PBEsol predicts that intermetallic SrMg₃Cd₂ in P6/mmm, No. 191 has a cell volume per atom of 25.5 Å3/atom. WC predicts that L12 Ni₃Ge (+0.8% uniaxial strain parallel to [111]) has a DOS near E_F (about ±0.2 eV) of 0.596 states/eV per atom and a mean Fermi velocity ⟨v_F⟩ of 1.439 10⁵ m/s.